First-principles data

a single F adatom on Rh(110) | r2SCAN+rVV10 (remark: this method missed its lab check on barriers; the slab's magnetism may be an artefact) | E_d (hopping, easiest direction) 0.156 eV | hopping diffusion barrier along the second easiest direction 0.188 eV
single Co atom adsorbed on the Ru(0001) surface at 1/4 ML O coverage | DFT-PBEsol (remark: not checked against measurements; functionals disagree on its spin; the added element's arrangement is assumed) | E_d (hopping, easiest direction) 0.389 eV
single zinc adatom on 4H-SiC(0001) bearing one H on each top Si atom | rev-vdW-DF2 (remark: the same calculation in r2SCAN+rVV10 missed its lab check on barriers; a barrier under about 0.01 eV isn't resolved) | E_d (hopping, easiest direction) 0.001 eV
Sn monomer on the bare TiN(111) surface with Ti termination | r2SCAN+rVV10 (remark: this method missed its lab check on barriers; the program warned about an electronic state; the slab's magnetism may be an artefact) | E_d (hopping, easiest direction) 0.122 eV
isolated Ag_ad on Ta(110) (biaxial tension, ε = 1.5%) | DFT-PBEsol (remark: not checked against measurements) | E_d (hopping, easiest direction) 0.304 eV
a single In adatom on monolayer 1T-ZrS2 | rev-vdW-DF2 (remark: the same calculation in r2SCAN+rVV10 missed its lab check on barriers) | E_d (hopping, easiest direction) 0.102 eV
a single Bi adatom on bare GaN(10-10) | r2SCAN+rVV10 (remark: this method missed its lab check on barriers; the search for paths was incomplete; a saddle lies slightly off the traced path; assumes that the spin changes freely along the path) | E_d (hopping, easiest direction) 0.806 eV | hopping diffusion barrier along the second easiest direction 1.379 eV
single Re atom adsorbed on the pristine β-Mo2N(001) surface | RPBE (remark: the same calculation in r2SCAN+rVV10 missed its lab check on barriers; the adatom is metastable, as it's lower once it enters or rearranges the surface; functionals disagree on its spin) | E_d (hopping, easiest direction) 1.038 eV